Relaxed structures from a DFT study of Ge on Ga's site at the As core of the 90° Shockley partial in GaAs (F-43m)

They can include metastable forms and reference structures, such as a clean host or a free molecule. Learned potentials proposed many of the starting structures, and made any amorphous part.

The defect in the dipole's cell (As288Ga287Ge, charge -1), relaxed in r2SCAN:
576
Lattice="19.6274 -19.6999 0.0151 21.968 19.6999 -0.0305 0 0 16.0337" pbc="T T T"
Ga 22.72 -15.996 0.011
As 22.621 -13.538 0.009
Ga 17.996 -12.712 0.01
Ga 24.902 -12.678 0.005
As 10.974 -10.265 0.016
As 17.966 -10.252 0.009
As 24.874 -10.234 0.007
Ga 20.285 -9.435 0.01
Ga 27.174 -9.433 0.002
As 20.321 -6.979 0.011
As 27.195 -6.988 0.017
Ga 29.48 -6.165 0.037
Ga 8.595 -6.119 0.015
Ga 15.698 -6.143 0.004
Ga 22.635 -6.15 0.011
As 8.503 -3.661 0.016
As 15.824 -3.686 0.001
As 22.74 -3.699 0.018
As 29.548 -3.733 0.023
Ga 3.814 -2.867 0.01
Ga 18.183 -2.871 0.009
Ga 25.047 -2.854 0.015
As 18.518 -0.428 0.01
As 25.309 -0.415 0.031
Ga 1.119 0.416 0.02
Ga 20.837 0.419 0
As 28.126 2.814 0.008
As 35.441 2.822 -0.009
As 21.137 2.867 0.007
As 14.356 3 -0.003
Ga 16.64 3.746 0.006
Ga 23.473 3.698 0.007
Ga 37.748 3.708 -0.019
As 30.59 6.067 0.013
As 16.711 6.181 0.008
As 23.582 6.157 0.004
Ga 32.922 6.938 -0.011
Ga 19.006 6.987 0.001
Ga 25.913 6.973 0.007
As 19.025 9.435 -0.001
As 25.946 9.435 -0.002
Ga 14.433 10.207 0.017
Ga 21.323 10.262 -0.008
Ga 28.274 10.255 0.004
As 14.397 12.643 0.046
As 21.283 12.716 -0.017
As 28.247 12.721 -0.011
Ga 16.686 13.471 -0.022
Ga 23.586 13.542 -0.017
Ga 18.86 16.799 -0.026
As 3.457 -0.415 0.077
Ga 7.908 0.397 0.059
Ga 30.54 3.56 0.052
Ga 31.854 -3.002 0.166
Ga 13.881 0.618 0.276
As 32.37 -0.615 0.596
Ga 11.638 0.609 1.308
As 34.675 -0.602 1.711
Ga 12.176 -6.054 1.944
As 12.237 -3.57 1.855
As 28.69 -0.447 1.946
As 10.965 2.933 1.9
As 16.983 -16.817 2.003
Ga 19.284 -15.985 2.013
As 19.168 -13.533 2.012
As 26.043 -13.505 1.992
Ga 14.461 -12.752 2.011
Ga 21.473 -12.714 2.012
As 14.461 -10.268 2.007
As 21.437 -10.259 2.011
As 28.304 -10.256 1.995
Ga 30.611 -9.502 2.004
Ga 9.814 -9.396 2.024
Ga 16.795 -9.437 2.016
Ga 23.736 -9.428 2.015
As 30.606 -7.078 2.002
As 16.835 -6.969 2.023
As 23.765 -6.978 2.015
As 9.827 -6.902 2.014
Ga 19.171 -6.155 2.019
Ga 26.065 -6.156 2.017
As 5.028 -3.671 2.023
As 19.289 -3.697 2.031
As 26.157 -3.708 2.01
Ga 35.101 -3.008 1.979
Ga 21.622 -2.86 2.023
Ga 28.46 -2.9 2.022
Ga 14.679 -2.811 1.986
As 21.886 -0.41 2.039
Ga 17.49 0.406 2.043
Ga 24.212 0.435 2.016
Ga 39.301 0.432 1.97
As 4.236 2.872 1.999
As 17.713 2.863 2.012
As 24.614 2.874 2.017
Ga 34.139 3.559 1.989
Ga 20.017 3.693 2.016
Ga 26.996 3.675 2.012
Ga 6.489 3.753 1.962
Ga 13.207 3.823 1.972
As 20.128 6.15 2.008
As 27.077 6.144 2.014
As 34.092 6.065 1.986
As 13.266 6.245 2.001
Ga 29.433 6.928 2.024
Ga 8.7 7.012 1.95
Ga 15.574 6.981 2.009
Ga 22.438 6.983 2.008
As 15.581 9.416 2.017
As 22.473 9.442 2
As 29.462 9.421 2.006
Ga 17.872 10.239 2.003
Ga 24.788 10.269 2.001
As 17.83 12.685 1.993
As 24.762 12.731 1.992
Ga 20.118 13.521 1.987
Ga 27.081 13.567 1.997
As 20.017 15.973 1.974
Ga 22.294 16.814 1.975
As 21.981 19.272 1.984
Ga 32.891 -6.288 2.093
Ga 7.347 -2.793 2.063
As 15.2 -0.4 2.067
Ga 4.653 0.423 2.066
As 31.688 2.75 2.103
As 32.854 -3.864 2.185
As 7.035 -0.338 2.205
Ga 30.968 0.373 2.342
As 11.749 -0.362 3.637
Ga 35.712 0.406 3.828
Ga 11.188 -2.752 3.915
As 38.099 -0.429 3.9
Ga 27.638 0.392 3.946
Ga 9.854 3.802 3.928
As 9.844 6.235 3.946
As 20.439 -16.824 4.016
Ga 22.729 -15.995 4.021
As 15.673 -13.546 4.01
As 22.616 -13.544 4.016
Ga 17.994 -12.72 4.013
Ga 24.905 -12.721 4.011
As 10.978 -10.267 4.022
As 17.968 -10.261 4.015
As 24.862 -10.274 4.013
Ga 27.154 -9.473 4.003
Ga 13.3 -9.392 4.004
Ga 20.286 -9.44 4.015
As 20.324 -6.984 4.018
As 27.155 -7.042 4.012
As 13.321 -6.902 3.985
Ga 29.462 -6.321 4.01
Ga 15.677 -6.112 4.026
Ga 22.635 -6.148 4.017
Ga 8.673 -6.004 4.025
As 29.452 -3.913 3.999
As 36.239 -3.761 3.998
As 22.753 -3.696 4.019
As 15.769 -3.646 4.04
As 8.699 -3.495 4.031
Ga 3.79 -2.879 4.016
Ga 18.149 -2.853 4.034
Ga 25.067 -2.865 4.013
As 3.451 -0.423 4.019
As 25.323 -0.415 4.012
Ga 1.136 0.421 3.997
As 28.136 2.824 4.037
As 35.414 2.85 3.974
As 14.279 2.874 3.963
As 21.142 2.871 4.024
As 7.571 2.999 3.992
Ga 16.578 3.677 4.008
Ga 23.477 3.708 4.018
Ga 37.747 3.695 3.968
As 16.681 6.131 4.01
As 23.591 6.169 4.013
Ga 32.934 6.936 4
Ga 12.134 7.02 4.006
Ga 18.981 6.957 4.01
Ga 25.924 6.991 4.012
As 12.127 9.447 4.011
As 19.011 9.41 4.003
As 25.968 9.461 4.005
Ga 14.44 10.194 4.026
Ga 21.31 10.247 4.004
Ga 28.302 10.296 4.002
As 21.271 12.702 3.993
As 28.307 12.782 3.994
Ga 16.688 13.49 4.001
Ga 23.574 13.53 3.993
As 23.464 15.984 3.981
Ga 18.857 16.82 3.963
As 18.483 -0.409 4.104
Ga 14.046 0.397 4.055
Ga 20.818 0.422 4.069
Ga 30.563 3.595 4.105
As 30.591 6.087 4.057
As 14.424 12.62 4.051
Ga 31.668 -3.04 4.187
Ga 8.071 0.61 4.292
As 31.142 -0.64 4.673
Ga 10.307 0.6 5.332
As 28.881 -0.609 5.797
As 34.81 -0.471 5.878
Ga 39.253 0.417 5.923
As 10.937 2.925 5.91
As 16.957 -16.826 6.008
Ga 19.268 -15.998 6.017
As 19.159 -13.541 6.021
As 26.041 -13.503 6.029
Ga 14.504 -12.707 6.015
Ga 21.466 -12.722 6.022
As 21.43 -10.266 6.022
As 28.306 -10.258 6.005
As 14.484 -10.237 6.005
Ga 30.606 -9.477 6.031
Ga 9.816 -9.397 6.026
Ga 16.814 -9.424 6.018
Ga 23.73 -9.437 6.014
As 16.855 -6.964 6.016
As 23.756 -6.988 6.022
As 30.604 -7.05 6.042
As 9.827 -6.904 6.027
Ga 19.19 -6.15 6.024
Ga 26.057 -6.185 6.012
Ga 12.173 -6.055 6.009
As 5.003 -3.702 6.012
As 19.315 -3.697 6.023
As 26.131 -3.743 6.024
As 12.224 -3.567 6.009
Ga 28.433 -3.007 5.986
Ga 21.652 -2.86 6.029
Ga 35.084 -2.932 5.982
Ga 7.307 -2.813 6.014
As 21.975 -0.415 6.043
Ga 24.298 0.436 6.037
As 4.231 2.877 6.014
As 17.688 2.862 6.023
As 24.616 2.882 6.027
Ga 13.226 3.718 5.978
Ga 20.007 3.686 6.022
Ga 26.98 3.689 6.019
Ga 34.229 3.677 6.018
Ga 6.495 3.756 6.021
As 20.12 6.146 6.017
As 34.153 6.145 6.002
As 13.251 6.17 5.998
As 27.076 6.155 6.021
Ga 15.556 6.95 6.014
Ga 8.704 7.003 5.967
Ga 22.433 6.976 6.016
Ga 29.42 6.968 6.035
As 15.578 9.388 6.022
As 22.468 9.434 6.009
As 29.455 9.447 6.015
Ga 17.87 10.222 6.005
Ga 24.785 10.257 6.008
As 17.836 12.667 5.995
As 24.751 12.715 5.997
Ga 20.117 13.529 5.993
Ga 27.068 13.543 5.993
As 20.015 15.986 5.972
Ga 22.294 16.826 5.981
As 21.981 19.285 5.963
Ga 32.903 -6.288 6.061
As 32.875 -3.863 6.108
Ga 14.633 -2.782 6.066
As 6.752 -0.402 6.096
Ga 4.474 0.414 6.056
Ga 17.302 0.418 6.097
As 31.905 2.811 6.11
As 14.912 -0.331 6.211
Ga 32.556 0.416 6.339
As 10.197 -0.388 7.64
Ga 10.812 -2.777 7.915
Ga 35.918 0.371 7.881
Ga 9.869 3.771 7.93
As 20.428 -16.825 8.025
Ga 22.718 -15.996 8.027
As 15.678 -13.535 8.023
As 22.621 -13.538 8.026
Ga 17.998 -12.711 8.028
Ga 24.902 -12.678 8.019
As 10.981 -10.254 8.033
As 17.971 -10.249 8.028
As 24.875 -10.233 8.021
Ga 13.313 -9.417 8.014
Ga 20.29 -9.43 8.028
Ga 27.176 -9.433 8.004
As 20.333 -6.972 8.034
As 27.198 -6.986 8.018
As 13.355 -6.943 7.992
Ga 29.488 -6.171 8.025
Ga 8.595 -6.119 8.032
Ga 15.703 -6.138 8.022
Ga 22.652 -6.142 8.033
As 36.243 -3.791 7.966
As 8.502 -3.661 8.034
As 15.83 -3.682 8.02
As 22.774 -3.685 8.037
As 29.565 -3.732 8.03
Ga 3.813 -2.867 8.028
Ga 18.19 -2.866 8.031
Ga 25.097 -2.851 8.033
As 18.532 -0.423 8.034
As 25.508 -0.415 7.976
As 38.228 -0.437 7.958
Ga 1.111 0.415 8.035
Ga 20.859 0.419 8.033
Ga 27.913 0.401 7.985
As 28.189 2.849 8
As 35.442 2.817 8.004
As 7.626 2.88 8.002
As 21.141 2.869 8.028
As 14.353 3.002 8.014
Ga 23.477 3.701 8.032
Ga 37.748 3.704 7.996
Ga 16.637 3.75 8.025
As 30.601 6.105 8.029
As 9.837 6.207 7.965
As 16.708 6.185 8.024
As 23.583 6.159 8.024
Ga 12.132 6.99 8.002
Ga 19.002 6.991 8.02
Ga 25.917 6.968 8.028
Ga 32.939 6.954 8.008
As 12.127 9.428 8.013
As 19.023 9.438 8.015
As 25.948 9.432 8.017
Ga 14.439 10.184 8.025
Ga 21.321 10.265 8.011
Ga 28.274 10.256 8.023
As 14.408 12.612 8.044
As 21.281 12.719 8
As 28.247 12.722 8.007
Ga 16.687 13.469 7.993
Ga 23.584 13.544 8.001
As 23.476 15.999 7.989
Ga 18.861 16.801 7.977
As 3.452 -0.415 8.094
Ga 7.908 0.397 8.077
Ga 30.593 3.618 8.07
Ga 31.884 -3.017 8.158
Ga 13.875 0.62 8.296
As 32.442 -0.634 8.57
Ga 11.635 0.61 9.327
As 34.706 -0.618 9.755
As 12.237 -3.569 9.871
As 10.964 2.933 9.917
As 16.978 -16.819 10.022
Ga 19.281 -15.985 10.03
As 19.17 -13.531 10.03
As 26.041 -13.503 10.009
Ga 14.47 -12.744 10.029
Ga 21.475 -12.71 10.029
As 14.468 -10.261 10.025
As 21.445 -10.253 10.03
As 28.299 -10.259 10.005
Ga 30.602 -9.515 10.041
Ga 9.816 -9.394 10.043
Ga 16.801 -9.43 10.033
Ga 23.746 -9.421 10.028
As 30.601 -7.064 10.038
As 16.844 -6.962 10.041
As 23.789 -6.968 10.04
As 9.828 -6.9 10.031
Ga 12.176 -6.052 9.961
Ga 19.181 -6.147 10.037
Ga 26.088 -6.127 10.008
As 5.026 -3.671 10.04
As 19.311 -3.688 10.046
As 26.196 -3.684 10.043
Ga 35.137 -3.023 9.985
Ga 21.651 -2.85 10.039
Ga 28.512 -2.891 10.045
Ga 14.679 -2.81 10.001
As 21.988 -0.406 10.032
Ga 24.364 0.419 10.014
Ga 39.279 0.427 9.982
As 4.235 2.873 10.016
As 17.713 2.867 10.028
As 24.645 2.87 10.025
Ga 34.152 3.573 10.008
Ga 20.018 3.697 10.032
Ga 27.026 3.651 10.046
Ga 6.488 3.753 9.98
Ga 13.207 3.819 9.991
As 27.092 6.128 10.025
As 34.105 6.076 10.004
As 13.269 6.239 10.021
As 20.127 6.153 10.024
Ga 8.7 7.005 9.966
Ga 15.576 6.981 10.03
Ga 22.438 6.984 10.027
As 15.584 9.415 10.035
As 22.472 9.443 10.017
As 29.463 9.425 10.025
Ga 17.874 10.241 10.02
Ga 24.788 10.269 10.018
As 17.833 12.688 10.009
As 24.761 12.731 10.009
Ga 20.118 13.526 10.004
Ga 27.08 13.567 10.014
As 20.009 15.977 9.987
Ga 22.287 16.817 9.991
As 21.966 19.274 9.998
Ga 32.929 -6.328 10.092
As 32.913 -3.933 10.135
Ga 7.345 -2.793 10.08
As 15.2 -0.399 10.081
As 28.847 -0.445 10.053
Ga 4.65 0.423 10.083
Ga 17.489 0.409 10.057
As 31.719 2.793 10.107
Ga 29.44 6.933 10.05
As 7.032 -0.338 10.222
Ga 31.177 0.394 10.338
As 11.748 -0.363 11.654
Ga 11.187 -2.753 11.932
As 38.1 -0.429 11.93
Ga 35.709 0.397 11.873
Ga 9.854 3.801 11.946
As 20.44 -16.82 12.033
Ga 22.731 -15.989 12.038
As 15.674 -13.548 12.028
As 22.623 -13.534 12.034
Ga 17.995 -12.719 12.032
Ga 24.915 -12.708 12.029
As 10.981 -10.267 12.04
As 17.973 -10.259 12.032
As 24.876 -10.252 12.032
Ga 27.182 -9.475 12.023
Ga 13.302 -9.391 12.021
Ga 20.291 -9.436 12.033
As 20.335 -6.979 12.035
As 27.171 -7.013 12.038
As 13.322 -6.901 12.001
Ge 29.473 -6.224 12.043
Ga 15.678 -6.11 12.041
Ga 22.647 -6.137 12.037
Ga 8.672 -6.005 12.042
As 36.241 -3.765 12.026
As 22.775 -3.687 12.038
As 8.698 -3.496 12.047
Ga 3.786 -2.878 12.032
Ga 18.155 -2.849 12.042
As 3.446 -0.422 12.034
As 25.422 -0.411 12.045
Ga 1.129 0.422 12.011
As 35.407 2.845 11.999
As 14.28 2.87 11.979
As 21.152 2.87 12.03
As 7.57 2.999 12.009
Ga 16.578 3.679 12.025
Ga 23.491 3.696 12.031
Ga 37.74 3.69 11.989
As 16.682 6.134 12.031
As 9.844 6.234 11.963
As 23.596 6.16 12.024
Ga 32.936 6.936 12.018
Ga 12.136 7.01 12.024
Ga 18.982 6.959 12.027
Ga 25.93 6.981 12.024
As 12.138 9.44 12.029
As 19.012 9.412 12.02
As 25.97 9.454 12.017
Ga 21.31 10.249 12.021
Ga 28.302 10.294 12.022
As 21.271 12.705 12.01
As 28.307 12.781 12.012
Ga 16.698 13.491 12.02
Ga 23.573 13.532 12.009
As 23.458 15.986 11.998
Ga 18.857 16.821 11.985
As 29.54 -3.801 12.074
As 15.773 -3.643 12.052
Ga 31.859 -3.019 12.123
Ga 25.092 -2.847 12.051
As 18.507 -0.407 12.1
Ga 27.791 0.345 12.142
Ga 14.045 0.394 12.069
Ga 20.854 0.419 12.051
As 28.16 2.812 12.07
Ga 30.568 3.586 12.127
As 30.599 6.083 12.076
Ga 14.451 10.192 12.051
As 14.433 12.616 12.076
Ga 8.07 0.609 12.308
As 31.482 -0.696 12.425
Ga 10.307 0.6 13.348
Ga 39.259 0.416 13.948
As 10.938 2.924 13.927
As 16.957 -16.827 14.028
Ga 19.267 -15.997 14.035
As 19.161 -13.539 14.038
As 26.041 -13.5 14.046
Ga 14.496 -12.714 14.031
Ga 21.469 -12.718 14.039
As 21.436 -10.26 14.039
As 28.305 -10.259 14.032
As 14.48 -10.243 14.021
Ga 30.602 -9.489 14.032
Ga 9.815 -9.4 14.043
Ga 16.81 -9.428 14.033
Ga 23.737 -9.428 14.036
As 16.851 -6.967 14.03
As 23.775 -6.977 14.036
As 9.826 -6.906 14.043
Ga 19.184 -6.152 14.036
Ga 12.172 -6.056 14.025
As 5.001 -3.702 14.027
As 19.309 -3.699 14.033
As 12.225 -3.568 14.024
Ga 21.644 -2.862 14.037
Ga 35.103 -2.928 14.023
Ga 7.306 -2.813 14.03
As 34.858 -0.472 13.952
As 21.96 -0.417 14.042
Ga 24.281 0.426 14.033
As 4.232 2.878 14.03
As 17.692 2.861 14.035
As 24.621 2.874 14.041
Ga 13.229 3.712 13.993
Ga 20.012 3.682 14.031
Ga 26.99 3.689 14.047
Ga 34.205 3.66 14.039
Ga 6.495 3.757 14.038
As 20.123 6.143 14.03
As 34.145 6.132 14.02
As 13.257 6.163 14.013
As 27.075 6.155 14.036
Ga 8.706 6.998 13.985
Ga 15.557 6.954 14.036
Ga 22.437 6.971 14.027
As 22.47 9.431 14.022
As 29.457 9.44 14.033
Ga 17.873 10.223 14.025
Ga 24.786 10.254 14.02
As 17.84 12.668 14.017
As 24.752 12.714 14.011
Ga 20.119 13.531 14.013
Ga 27.068 13.543 14.009
As 20.011 15.987 13.996
Ga 22.292 16.826 14.001
As 21.987 19.286 13.985
As 30.604 -7.038 14.056
Ga 32.924 -6.255 14.079
Ga 26.072 -6.137 14.069
As 32.886 -3.842 14.149
As 26.17 -3.704 14.058
Ga 14.634 -2.783 14.079
Ga 28.446 -2.822 14.07
As 28.987 -0.468 14.092
As 6.751 -0.402 14.112
Ga 4.473 0.414 14.07
Ga 17.312 0.416 14.097
As 31.887 2.77 14.128
Ga 29.422 6.958 14.055
As 15.579 9.395 14.052
As 14.919 -0.332 14.22
Ga 32.563 0.368 14.281
As 10.197 -0.388 15.656
Ga 10.813 -2.777 15.931
Ga 27.651 0.36 15.916
Ga 35.956 0.391 15.916
Ga 9.87 3.771 15.946
As 20.43 -16.825 16.041
As 15.676 -13.534 16.04
Ga 13.306 -9.425 16.029
As 13.35 -6.949 16.008
As 36.24 -3.792 16.009
As 38.249 -0.438 15.994
As 7.627 2.88 16.018
As 9.839 6.207 15.984
Ga 12.134 6.989 16.008
As 12.129 9.427 16.017
As 23.479 15.997 16.005
